DFT results

Fm-3m Li2O(111) deposited on Pbcn MgNb2O6(100) / r²SCAN+rVV10 / ideal work of separation 1.77 J/m2 / shortest nearest-neighbour distance across the interface 1.82 angstrom / potential step due to the interface dipole 0.02 eV